r2SCAN+D3(BJ) gives KInCl₃ (space group #146) (remark: doubtful: it includes the strain energy of another functional's geometry) a formation energy from the elements of -1.7 eV per atom.
SevenNet-l3i5 (machine-learned potential) gives AuAgSn4 (space group I-4m2) a formation energy from the elements of 0.0 eV per atom.
HSE predicts that a 2D form of W₂S₂SeTe (remark: doubtful: it includes the strain energy of another functional's geometry) has a formation energy from the elements of -0.6 eV per atom.
HSE gives Ta₂Mo₅ (space group #12) a formation energy from the elements of -0.2 eV per atom.
r²SCAN predicts that Co₃FePdNi₃ (space group #99) (remark: doubtful: the cell isn't fully relaxed) has a formation energy from the elements of 0.0 eV per atom.
HSE gives Be₂Zn₂TeS₃ (space group #8) a formation energy from the elements of -0.8 eV per atom.
LDA predicts that Hg3Zn5S6Te2 (space group P3m1) (remark: doubtful: it includes the strain energy of another functional's geometry) has a formation energy from the elements of -0.5 eV per atom.
r²SCAN predicts that Ag₃TeF₈ (space group #21) (remark: doubtful: it includes the strain energy of another functional's geometry) has a formation energy from the elements of -1.5 eV per atom.